[HSE06] Tc4V6CaO24 (R-3, no. 148): total magnetic moment per atom = 0.00 μB/atom
[r²SCAN] Ag2AlO4B (Pna21, no. 33): total magnetic moment per atom = 0.00 μB/atom
[r2SCAN+rVV10] Rb3Li3CdCoMnSe6 (C2/m): total magnetic moment per atom = 0.00 μB/atom
[r2SCAN+rVV10] TeS5 (C2, no. 5): total magnetic moment per atom = 0.00 μB/atom